Relaxed structures from a DFT study of Co(acac)3 adsorbed on Co(0001)

They can include metastable forms and reference structures, such as a clean host or a free molecule. Learned potentials proposed many of the starting structures, and made any amorphous part.

A slab (C15Co101H21O6, net moment 163.5 μB), relaxed in rev-vdW-DF2 with the first 50 atoms held:
143
Lattice="12.3913 0 0 -6.1956 10.7311 0 0 0 27.5" pbc="T T F"
Co 0 1.431 6
Co 2.478 1.431 6
Co 4.956 1.431 6
Co 7.435 1.431 6
Co 9.913 1.431 6
Co -1.239 3.577 6
Co 1.239 3.577 6
Co 3.717 3.577 6
Co 6.196 3.577 6
Co 8.674 3.577 6
Co -2.478 5.723 6
Co 0 5.723 6
Co 2.478 5.723 6
Co 4.957 5.723 6
Co 7.435 5.723 6
Co -3.717 7.87 6
Co -1.239 7.87 6
Co 1.239 7.87 6
Co 3.717 7.87 6
Co 6.196 7.87 6
Co -4.957 10.016 6
Co -2.478 10.016 6
Co 0 10.016 6
Co 2.478 10.016 6
Co 4.957 10.016 6
Co 1.239 0.715 8.001
Co 3.717 0.715 8.001
Co 6.196 0.715 8.001
Co 8.674 0.715 8.001
Co 11.152 0.715 8.001
Co 0 2.862 8.001
Co 2.478 2.862 8.001
Co 4.957 2.862 8.001
Co 7.435 2.862 8.001
Co 9.913 2.862 8.001
Co -1.239 5.008 8.001
Co 1.239 5.008 8.001
Co 3.717 5.008 8.001
Co 6.196 5.008 8.001
Co 8.674 5.008 8.001
Co -2.478 7.154 8.001
Co 0 7.154 8.001
Co 2.478 7.154 8.001
Co 4.957 7.154 8.001
Co 7.435 7.154 8.001
Co -3.717 9.3 8.001
Co -1.239 9.3 8.001
Co 1.239 9.3 8.001
Co 3.717 9.3 8.001
Co 6.196 9.3 8.001
Co 0.007 1.433 10.038
Co 2.481 1.442 10.035
Co 9.918 1.429 10.017
Co -1.231 3.572 10.031
Co 1.245 3.584 10.038
Co 3.718 3.585 10.042
Co 6.198 3.577 10.039
Co 8.679 3.571 10.026
Co -2.475 5.726 10.019
Co 0 5.719 10.017
Co 4.955 5.727 10.041
Co 7.436 5.722 10.029
Co 6.194 7.875 10.023
Co -4.945 10.019 10.046
Co -2.489 10.016 10.049
Co 2.489 10.016 10.048
Co 4.955 10.014 10.026
Co 4.97 1.43 10.051
Co 7.442 1.416 10.066
Co 2.48 5.745 10.063
Co -3.714 7.881 10.051
Co -1.245 7.871 10.058
Co 1.246 7.856 10.053
Co 3.704 7.879 10.083
Co -0.019 10.014 10.051
Co 1.216 9.33 11.934
Co 1.242 0.737 11.974
Co 3.707 0.747 11.962
Co 6.19 0.718 12.047
Co 8.712 0.742 12.031
Co 11.18 0.731 11.957
Co 0.009 2.871 11.982
Co 2.483 2.881 11.982
Co 4.959 2.871 11.982
Co 7.435 2.877 11.966
Co 9.918 2.873 11.957
Co -1.254 4.977 11.953
Co 1.233 5.006 11.971
Co 3.714 5.021 11.989
Co 6.193 5.004 11.98
Co 8.665 5.003 11.958
Co -2.519 7.107 12.027
Co -0.023 7.104 11.969
Co 4.978 7.148 11.965
Co 7.424 7.135 11.954
Co -1.322 9.321 12.048
Co 6.221 9.299 11.951
Co 2.473 7.181 12.112
Co -3.73 9.309 12.055
Co 3.776 9.318 12.065
O -0.512 7.926 13.637
O 0.836 10.373 13.749
C -1.917 7.7 13.836
C 8.202 0.387 13.93
C -2.547 9.048 13.946
C 3.25 10.361 13.945
O 2.213 8.131 13.95
C 3.354 8.91 14.008
H -3.672 9.038 13.989
H 10.299 0.166 14.376
H 7.226 2.23 14.5
H 4.676 7.282 14.549
H -1.708 5.741 14.747
C 8.052 1.584 14.84
H 5.372 8.909 14.808
H 2.388 0.444 14.917
H 8.975 2.182 14.852
H -3.338 6.461 14.866
C -2.261 6.678 14.904
C 4.449 8.314 14.866
Co 0.605 8.785 14.929
C -2.026 9.933 14.967
H 3.93 1.322 15.085
C 3.382 0.413 15.385
O -0.949 9.724 15.614
H 7.824 1.237 15.861
H -2.007 7.077 15.903
O 0.486 7.156 15.859
H 4.11 8.27 15.917
O 1.653 9.642 16.242
H 3.293 0.427 16.481
H 1.397 4.793 16.648
C 1.072 6.879 16.959
C 2.043 9.114 17.342
H -0.145 5.177 17.427
C 0.921 5.446 17.397
C 1.811 7.79 17.731
H 3.679 10.46 17.67
C 2.829 10.043 18.231
H 1.375 5.264 18.378
H 8.387 0.157 18.53
H 2.234 7.446 18.673
H 3.2 9.537 19.13

A slab (C15Co101H21O6, net moment 166.3 μB), relaxed in rev-vdW-DF2 with the first 50 atoms held:
143
Lattice="12.3913 0 0 -6.1956 10.7311 0 0 0 27.5" pbc="T T F"
Co 0 1.431 6
Co 2.478 1.431 6
Co 4.956 1.431 6
Co 7.435 1.431 6
Co 9.913 1.431 6
Co -1.239 3.577 6
Co 1.239 3.577 6
Co 3.717 3.577 6
Co 6.196 3.577 6
Co 8.674 3.577 6
Co -2.478 5.723 6
Co 0 5.723 6
Co 2.478 5.723 6
Co 4.957 5.723 6
Co 7.435 5.723 6
Co -3.717 7.87 6
Co -1.239 7.87 6
Co 1.239 7.87 6
Co 3.717 7.87 6
Co 6.196 7.87 6
Co -4.957 10.016 6
Co -2.478 10.016 6
Co 0 10.016 6
Co 2.478 10.016 6
Co 4.957 10.016 6
Co 1.239 0.715 8.001
Co 3.717 0.715 8.001
Co 6.196 0.715 8.001
Co 8.674 0.715 8.001
Co 11.152 0.715 8.001
Co 0 2.862 8.001
Co 2.478 2.862 8.001
Co 4.957 2.862 8.001
Co 7.435 2.862 8.001
Co 9.913 2.862 8.001
Co -1.239 5.008 8.001
Co 1.239 5.008 8.001
Co 3.717 5.008 8.001
Co 6.196 5.008 8.001
Co 8.674 5.008 8.001
Co -2.478 7.154 8.001
Co 0 7.154 8.001
Co 2.478 7.154 8.001
Co 4.957 7.154 8.001
Co 7.435 7.154 8.001
Co -3.717 9.3 8.001
Co -1.239 9.3 8.001
Co 1.239 9.3 8.001
Co 3.717 9.3 8.001
Co 6.196 9.3 8.001
Co 0.014 1.433 10.04
Co 2.486 1.436 10.037
Co 4.972 1.426 10.041
Co 9.918 1.429 10.016
Co -1.225 3.571 10.027
Co 1.248 3.583 10.04
Co 3.72 3.582 10.042
Co 6.196 3.576 10.037
Co 8.68 3.57 10.022
Co -2.477 5.721 10.012
Co 0.003 5.723 10.034
Co 4.951 5.727 10.041
Co 7.432 5.722 10.027
Co -3.724 7.894 10.041
Co -1.249 7.858 10.041
Co 6.186 7.877 10.02
Co 4.96 10.018 10.019
Co 7.443 1.418 10.062
Co 2.48 5.744 10.057
Co 1.23 7.862 10.079
Co 3.703 7.887 10.075
Co -4.935 10.015 10.052
Co -2.49 10.008 10.054
Co -0.003 10.02 10.05
Co 2.476 10.015 10.065
Co 9.926 2.881 11.95
Co 7.401 7.136 11.946
Co 1.258 0.72 11.981
Co 3.722 0.723 11.961
Co 6.199 0.721 12.045
Co 11.196 0.741 11.958
Co 8.741 0.763 12.033
Co 0.015 2.871 11.983
Co 2.487 2.87 11.984
Co 4.956 2.866 11.978
Co 7.436 2.883 11.96
Co -1.259 4.976 11.953
Co 1.233 5.008 11.976
Co 3.712 5.015 11.988
Co 6.182 5.005 11.981
Co 8.652 4.995 11.951
Co -2.575 7.098 11.991
Co -0.067 7.102 12.017
Co 4.963 7.15 11.965
Co -1.245 9.28 11.962
Co 1.24 9.298 12.036
Co 6.223 9.299 11.951
Co 2.462 7.165 12.078
Co -3.699 9.298 12.133
Co 3.783 9.338 12.052
O -0.863 8.015 13.607
O 0.753 10.663 13.744
O 2.067 8.338 13.765
C 8.157 0.571 13.946
C -2.168 7.567 13.891
C 3.175 10.498 13.943
C 3.236 9.042 13.972
C -3.095 8.706 14.111
H 10.239 0.263 14.393
H -4.114 8.4 14.392
H 7.306 2.488 14.466
H -1.549 5.608 14.595
H 4.407 7.337 14.594
C 8.08 1.791 14.831
H -3.286 5.984 14.82
H 9.044 2.32 14.861
C -2.268 6.401 14.852
C 4.213 8.376 14.909
H 5.169 8.92 14.934
C -2.637 9.826 14.922
Co 0.301 8.996 14.964
H -4.659 10.632 14.997
H 2.847 1.107 15.152
O -1.451 10.007 15.312
C 2.533 0.087 15.419
H 7.798 1.469 15.848
H -2.052 6.742 15.88
O 0.368 7.266 15.891
H 3.787 8.345 15.928
O 1.289 9.855 16.424
H 2.497 0.03 16.519
H 1.575 4.968 16.452
C 1.045 6.979 16.935
C 1.096 5.512 17.282
H 0.072 5.119 17.373
C 1.796 9.29 17.455
C 1.722 7.917 17.738
H 3.364 10.699 17.843
H 1.647 5.316 18.21
C 2.542 10.21 18.39
H 2.227 7.553 18.631
H 8.062 0.276 18.734
H 2.953 9.684 19.26

A slab (C15Co101H21O6, net moment 163.5 μB), relaxed in rev-vdW-DF2 with the first 50 atoms held:
143
Lattice="12.3913 0 0 -6.1956 10.7311 0 0 0 27.5" pbc="T T F"
Co 0 1.431 6
Co 2.478 1.431 6
Co 4.956 1.431 6
Co 7.435 1.431 6
Co 9.913 1.431 6
Co -1.239 3.577 6
Co 1.239 3.577 6
Co 3.717 3.577 6
Co 6.196 3.577 6
Co 8.674 3.577 6
Co -2.478 5.723 6
Co 0 5.723 6
Co 2.478 5.723 6
Co 4.957 5.723 6
Co 7.435 5.723 6
Co -3.717 7.87 6
Co -1.239 7.87 6
Co 1.239 7.87 6
Co 3.717 7.87 6
Co 6.196 7.87 6
Co -4.957 10.016 6
Co -2.478 10.016 6
Co 0 10.016 6
Co 2.478 10.016 6
Co 4.957 10.016 6
Co 1.239 0.715 8.001
Co 3.717 0.715 8.001
Co 6.196 0.715 8.001
Co 8.674 0.715 8.001
Co 11.152 0.715 8.001
Co 0 2.862 8.001
Co 2.478 2.862 8.001
Co 4.957 2.862 8.001
Co 7.435 2.862 8.001
Co 9.913 2.862 8.001
Co -1.239 5.008 8.001
Co 1.239 5.008 8.001
Co 3.717 5.008 8.001
Co 6.196 5.008 8.001
Co 8.674 5.008 8.001
Co -2.478 7.154 8.001
Co 0 7.154 8.001
Co 2.478 7.154 8.001
Co 4.957 7.154 8.001
Co 7.435 7.154 8.001
Co -3.717 9.3 8.001
Co -1.239 9.3 8.001
Co 1.239 9.3 8.001
Co 3.717 9.3 8.001
Co 6.196 9.3 8.001
Co 0.003 1.432 10.044
Co 4.956 1.438 10.046
Co 7.439 1.427 10.035
Co 9.917 1.426 10.04
Co -1.237 3.575 10.032
Co 6.187 3.578 10.029
Co 8.678 3.575 10.031
Co -2.484 5.732 10.02
Co -0.002 5.736 10.032
Co 2.483 5.71 10.041
Co 7.425 5.724 10.035
Co -3.727 7.88 10.035
Co -1.25 7.882 10.008
Co 3.723 7.864 10.037
Co 6.184 7.868 10.046
Co -4.96 10.021 10.04
Co -2.487 10.026 10.035
Co 0.008 10.007 10.05
Co 4.953 10.017 10.038
Co 2.475 1.447 10.058
Co 1.249 3.579 10.061
Co 3.73 3.56 10.08
Co 4.971 5.719 10.068
Co 1.224 7.886 10.056
Co 2.459 10.006 10.059
Co 2.453 7.164 11.939
Co 1.237 0.725 11.987
Co 3.725 0.709 11.969
Co 6.215 0.692 11.963
Co 8.686 0.713 11.981
Co 11.156 0.715 11.988
Co 7.47 2.84 11.96
Co -0.015 2.86 11.98
Co 9.919 2.85 11.981
Co -1.274 4.996 11.952
Co 1.156 5.029 11.995
Co 3.701 5.01 12
Co 6.273 4.984 12.041
Co 8.694 5.002 11.954
Co -2.488 7.161 11.953
Co -0.058 7.176 12.002
Co 4.94 7.17 12.033
Co 7.451 7.16 11.96
Co -3.729 9.312 11.982
Co -1.264 9.308 11.955
Co 3.729 9.314 11.965
Co 6.196 9.306 11.978
Co 5.021 2.817 12.075
Co 2.466 2.881 12.072
Co 1.262 9.293 12.136
O 1.677 6.103 13.599
O 4.531 6.101 13.73
O 3.251 3.859 13.818
C 5.684 3.961 13.94
C 5.739 5.416 13.914
C 0.65 7.076 13.865
C 4.456 3.173 13.971
C 1.297 8.388 14.118
H 0.6 9.225 14.307
H 6.55 3.479 14.409
H 6.935 7.151 14.412
H 3.57 1.313 14.622
H -0.813 5.654 14.625
H 7.681 5.585 14.849
C 6.73 6.136 14.797
H -1.259 7.376 14.794
H 5.325 1.442 14.932
C 4.378 2.001 14.921
Co 2.987 5.561 14.895
C -0.426 6.659 14.851
C 2.413 8.418 15.033
H 3.97 9.88 15.117
H 2.334 10.584 15.134
O 2.977 7.397 15.547
C 2.945 9.748 15.5
O 1.541 4.8 15.812
H 6.304 6.237 15.809
H 4.156 2.359 15.943
H -0.023 6.662 15.88
O 4.257 5.113 16.214
H 0.002 2.818 16.645
H 2.996 9.757 16.599
C 1.593 4.21 16.944
C 3.997 4.571 17.345
C 0.291 3.588 17.377
H -0.504 4.349 17.375
H 5.974 3.837 17.73
C 2.738 4.111 17.749
C 5.193 4.413 18.25
H 0.362 3.135 18.373
H 5.615 5.404 18.474
H 2.65 3.623 18.718
H 4.935 3.909 19.189

A slab (C15Co101H21O6, net moment 165.7 μB), relaxed in rev-vdW-DF2 with the first 50 atoms held:
143
Lattice="12.3913 0 0 -6.1956 10.7311 0 0 0 27.5" pbc="T T F"
Co 0 1.431 6
Co 2.478 1.431 6
Co 4.956 1.431 6
Co 7.435 1.431 6
Co 9.913 1.431 6
Co -1.239 3.577 6
Co 1.239 3.577 6
Co 3.717 3.577 6
Co 6.196 3.577 6
Co 8.674 3.577 6
Co -2.478 5.723 6
Co 0 5.723 6
Co 2.478 5.723 6
Co 4.957 5.723 6
Co 7.435 5.723 6
Co -3.717 7.87 6
Co -1.239 7.87 6
Co 1.239 7.87 6
Co 3.717 7.87 6
Co 6.196 7.87 6
Co -4.957 10.016 6
Co -2.478 10.016 6
Co 0 10.016 6
Co 2.478 10.016 6
Co 4.957 10.016 6
Co 1.239 0.715 8.001
Co 3.717 0.715 8.001
Co 6.196 0.715 8.001
Co 8.674 0.715 8.001
Co 11.152 0.715 8.001
Co 0 2.862 8.001
Co 2.478 2.862 8.001
Co 4.957 2.862 8.001
Co 7.435 2.862 8.001
Co 9.913 2.862 8.001
Co -1.239 5.008 8.001
Co 1.239 5.008 8.001
Co 3.717 5.008 8.001
Co 6.196 5.008 8.001
Co 8.674 5.008 8.001
Co -2.478 7.154 8.001
Co 0 7.154 8.001
Co 2.478 7.154 8.001
Co 4.957 7.154 8.001
Co 7.435 7.154 8.001
Co -3.717 9.3 8.001
Co -1.239 9.3 8.001
Co 1.239 9.3 8.001
Co 3.717 9.3 8.001
Co 6.196 9.3 8.001
Co 0.012 1.41 10.034
Co 2.473 1.419 10.005
Co 4.941 1.422 10.027
Co 7.433 1.429 10.024
Co 9.918 1.415 10.017
Co -1.245 3.575 10.017
Co 1.235 3.581 10.009
Co 3.715 3.585 10.015
Co 6.195 3.574 10.026
Co 8.674 3.566 10.022
Co -0.013 5.711 10.03
Co 4.958 5.726 10.033
Co 7.436 5.717 10.023
Co -1.25 7.876 10.041
Co 4.971 9.999 10.038
Co -2.465 5.723 10.056
Co 2.453 5.731 10.071
Co -3.696 7.87 10.07
Co 1.259 7.903 10.052
Co 3.711 7.857 10.051
Co 6.204 7.881 10.052
Co -4.947 10.017 10.107
Co -2.503 10.029 10.064
Co 0.009 10.003 10.056
Co 2.467 10.006 10.056
Co 11.147 0.716 11.943
Co 6.189 0.779 11.938
Co -0.014 2.84 11.931
Co 9.898 2.826 11.94
Co 2.49 2.895 11.921
Co 8.65 4.964 11.946
Co 7.425 7.079 11.948
Co 0.074 7.18 11.913
Co 8.682 0.74 11.954
Co 4.96 2.901 11.954
Co 7.427 2.864 11.965
Co 1.228 4.954 12.036
Co 3.725 5.012 11.964
Co 6.181 4.998 11.976
Co 4.95 7.143 11.975
Co -1.26 9.339 11.986
Co 3.735 9.297 11.956
Co 1.25 0.796 12.068
Co 3.727 0.814 12.052
Co -1.258 4.915 12.056
Co -2.437 7.07 12.05
Co 2.491 7.157 12.072
Co -3.694 9.183 12.121
Co 6.187 9.27 12.068
Co 1.252 9.406 12.159
O 1.051 6.854 13.693
O -5.022 9.517 13.653
O -2.218 9.548 13.75
C 3.877 0.173 13.946
C 2.546 0.786 13.911
C 1.252 0.111 13.957
C -0.316 4.867 13.973
C -1.654 5.435 14.036
C 0.991 5.512 13.977
O -1.945 6.756 13.95
Co -0.554 8.192 14.011
O 1.023 9.425 14.204
H 2.528 1.771 14.389
H -0.281 3.855 14.394
H 8.683 4.913 14.492
H 3.693 9.739 14.512
H 11.613 0.362 14.624
H 5.912 0.602 14.564
H 9.041 0.562 14.576
H 3.013 5.425 14.729
H 9.851 3.589 14.784
C -2.688 4.677 14.841
C 4.88 0.776 14.899
C 0.239 0.599 14.96
H 4.727 1.86 14.99
C 2.008 5.068 15
H 0.317 1.685 15.108
H 2.035 3.972 15.084
C 3.006 10.35 15.13
C 1.72 9.61 15.286
H 0.413 0.094 15.929
H 4.762 0.308 15.895
H -2.613 5.005 15.894
H 1.741 5.49 15.988
O -0.631 7.936 15.995
H 3.483 10.559 16.096
C 1.333 9.163 16.55
C 0.205 8.366 16.849
H 1.988 9.428 17.378
H -0.054 6.859 18.347
C -0.048 7.958 18.281
H -1.048 8.301 18.584
H 0.7 8.358 18.975
